Li2Ga (space group Cmcm), r2SCAN structure, axes c < a < b by r2SCAN meta-GGA => areal ballistic conductance for transport normal to the (001) plane 0.560 ×10¹⁵ S/m², areal ballistic conductance for transport normal to the (100) plane 0.457 ×10¹⁵ S/m², areal ballistic conductance for transport normal to the (010) plane 0.353 ×10¹⁵ S/m², areal ballistic conductance for transport normal to the (110) plane 0.451 ×10¹⁵ S/m², areal ballistic conductance for transport normal to the (101) plane 0.499 ×10¹⁵ S/m², areal ballistic conductance for transport normal to the (011) plane 0.566 ×10¹⁵ S/m²
InGaZnO4 in the amorphous state, In atom (bonded to 5 O; 3.14 Å from the defect) at an O vacancy holding one H (charge -1; as H on metal; the missing O was bonded to 1 Ga and 3 Zn; nearest metals Zn at 1.8 Å, Zn at 1.9 Å, Zn at 2.0 Å, Ga at 3.0 Å and In at 3.3 Å) by HSE06 on r2SCAN geometries (remark: such values missed their lab check, which had only other elements; a learned potential made the glass; it may ionize in a larger cell; metals trap two of the electrons, and in HSE06 such forms are almost never as stable as charge +1; the sign means little, as η is near 1) => QCC C_Q for In-115 92 MHz
a-In–Ga–Zn–O with cation ratio In:Ga:Zn = 3:1:2, Zn atom (bonded to 4 O; 2.54 Å from the defect) at an O vacancy (charge +2; the missing O was bonded to 2 In and 2 Zn; nearest metals Zn at 2.1 Å, In at 2.4 Å, In at 2.5 Å, Zn at 2.5 Å and In at 3.2 Å) by r2SCAN meta-GGA (remark: such values missed their lab check; a learned potential made the glass) => C_Q(⁶⁷Zn) 20.5 MHz, EFG tensor asymmetry 0.66
Mo (space group Im-3m), tensile axis ∥ [211], all other σij = 0 by r2SCAN meta-GGA => strain energy at 15% tensile strain 220.3 meV per atom, strain energy at 17.5% tensile strain 279.5 meV per atom, strain energy at 20% tensile strain 340.7 meV per atom, strain energy at 21.2% tensile strain 371.2 meV per atom, strain energy at 22.5% tensile strain 399.9 meV per atom
pristine (0001) facet of α-phase Al2O3, Zn atom (in CH3Zn; bonded to C, and to 2 O of the surface) of reacted ZnMe2 (split into CH3Zn (on O) and CH3 (on Al)), areal coverage of 0.73 per square nanometer by r2SCAN+rVV10 (remark: other products may be lower) => interatomic distance between bonded Zn and C atoms 1.92 Å, shortest Zn–O_surf bond distance 2.01 Å, largest Zn(adsorbate)–O(surface) bond distance 2.06 Å, height z (z = 0 at the top heavy atom of the adsorbate-free surface) 1.4 Å
OH-covered wurtzite CoO(0001) (5.7 bridging OH/nm²) as a model for the native oxide on Co, reaction HfCl4 → HfCl3* + Cl* at a full inhibitor layer of acetic acid (bound by AcOH + OH* → C2H3O2* + H2O; 5.7 per nm²), less one molecule per cell,, A = 1.40 nm², P = 10 Pa by transition-state theory on HSE06-D3(BJ)//r2SCAN+rVV10 (remark: not checked against measurements; from a constrained structure, not a true saddle; with estimated vibrations) => log10 of the first-order rate constant for reaction of the adsorbed species, in s⁻¹, at 250 °C 9.9
a free-standing (100) film of 6 cation layers cut from rutile (P42/mnm) TiO2, 2×2 cell, with 3 × (O replaced by 2 F) on each face per 54 Å² cell by r2SCAN+rVV10 (remark: not checked against measurements) => mean Bader charge of the cations in cation layer 1, counted inward from the surface and averaged over the two faces 2.35 e, mean Bader charge of the cations in cation layer 2, counted inward from the surface and averaged over the two faces 2.36 e, mean Bader charge of the cations in cation layer 3, counted inward from the surface and averaged over the two faces 2.36 e
SiO2/Si(110), Si dangling bond (backed by three Si, a centre of the Pb family) near the interface, 0.8 Å from interface 2 on the Si side by HSE06 hybrid DFT (remark: one site in one model; this method failed its lab check) => U_eff (q = 0) 0.97 eV
amorphous In-Ga-Zn oxide (In:Ga:Zn = 5:1:3), In atom (bonded to 6 O at 2.09 to 2.24 Å), defect-free, quenched sample 3 by HSE06 on r2SCAN geometries (remark: such values missed their lab check, which had only other elements; a learned potential made the glass) => QCC C_Q for In-115 149 MHz
Pca2₁ ZrO2 with Mg on 3.12% and Mo on 3.12% of the cation sites, fully relaxed, single Zr30MgMoO64 SQS by DFT (PBEsol) => tr(ε^S)/3 (static, relative) 27.9, κ along the long axis a (static, fixed strain) 23.6, static relative permittivity εr along the b axis at constant strain 30.0, ε33^S (static, polar axis c) 30.1
N–O bond scission of NO* to N* + O* over Cu(111) by harmonic transition-state theory on rev-vdW-DF2 (remark: this method missed its lab check on barriers) => base-10 logarithm of the forward reaction rate constant in s⁻¹ at 200 °C -3.8, base-10 logarithm of the forward reaction rate constant in s⁻¹ at 300 °C -1.0, base-10 logarithm of the forward reaction rate constant in s⁻¹ at 400 °C 1.0, log10 of the reverse rate constant in s⁻¹ at 300 °C, per site at unit coverages -1.5
a-In-Ga-O (cation ratio In:Ga = 2:1), O atom (bonded to 3 In; 3.41 Å from the defect) at an O vacancy (charge +2; the missing O was bonded to 3 In and 1 Ga; nearest metals Ga at 2.1 Å, In at 2.2 Å, In at 2.6 Å, In at 2.6 Å and Ga at 3.3 Å) by HSE06 on r2SCAN geometries (remark: such values missed their lab check; a learned potential made the glass) => nuclear quadrupole coupling constant C_Q of ¹⁷O 5.65 MHz